compound, symmetry, method, remark, net magnetic moment [μB/atom], experimental value
MgAuGa, "P-62m, No. 189", r2SCAN, -, 0.0, -
BaPdCd2, Cmcm, r2SCAN, -, 0.0, -
Ba2CrNbO6, "P6_3/mmc, No. 194", r2SCAN+U, -, 0.0, -
Si3As4, "P-43m, No. 215", r2SCAN+rVV10, -, 0.0, -
YPdGa, "Pnma, No. 62", r2SCAN, -, 0.0, -
AgZn2F5, Cmcm, r2SCAN0, -, 0.0, -
Mg2SiO4, Cmc21, r2SCAN, -, 0.0, -
Th2Mn2C3, "C2/m, No. 12", r2SCAN, -, 0.0, -
KSn4Se8, "R-3m, No. 166", r2SCAN+rVV10, -, 0.0, -
Fe2MnAl, "I4/mmm, No. 139", r2SCAN, -, 0.0, "Fe2MnAl (L2_1, Fm-3m): saturation moment per atom = 0.395 μB"
Na3BP2, "P2_1/c, No. 14", r2SCAN, -, 0.0, -
Hg3P8, "P-3m1, No. 164", r2SCAN+D4, -, 0.0, -
Ba2La2Se5, "Cmce, No. 64", r2SCAN, -, 0.0, -
Cs2SnSb2S6, "P-3, No. 147", r2SCAN+rVV10, -, 0.0, -
NdCoSi, "P4/nmm, No. 129", r2SCAN, 4f moments left out, 0.0, -
BaPd5, P6/mmm, r2SCAN, -, 0.0, -
Fe6CoSi, "R-3m, No. 166", r2SCAN, -, 2.2, -
Li2Ti2O5, "Ccc2, No. 37", HSE06, -, 0.0, -
GdI4, "C2/m, No. 12", r2SCAN, -, 0.0, -
Cu5Zn2Si, I4/mmm, r2SCAN, -, 0.0, -
Pb2ZrTiO6, P4mm, PBE0, -, 0.0, -
Cd2OTe, "I-42d, No. 122", HSE06, -, 0.0, -
Ga4Sb3As, "R3m, No. 160", r2SCAN+rVV10, -, 0.0, -
Zr5Sb3O, "P6_3/mcm, No. 193", PBEsol, -, 0.0, -